First-principles data

formula & space group & system & functional & remark & result \\
\hline
Ru2Al3 & I4/mmm & Mn_{Al} (next to 6 Al and 8 Ru), site fraction 1/15 & r2SCAN & - & unit-cell parameter a 3.076 Å; cell parameter along the c axis 14.29 Å; average bond length at the dopant site (14 nearest neighbors) 2.783 Å; atomic volume change ΔΩ/Ω0 0.050 % \\
PdAg4Sn & C2/m & (1 0 0) facet, 8.6 Å thick film & TM & doubtful: it includes the strain energy of another functional's geometry & surface energy 1.24 J m-2 \\
CaMg2PBi & P3m1 & Bi_{P}^{×}, supercell of 45 atoms & RS-DDH & doubtful: the step to a band edge, which was taken from another method's bands, may not hold here & calculated widest DOS gap near the Fermi level EF 1.189 eV; calculated HOMO-LUMO energy gap ΔEHL 1.189 eV \\
SrIrBN & P4/nmm & (1 0 0) facet, 16.9 Å thick film & optB88-vdW & - & workfunction 3.32 eV \\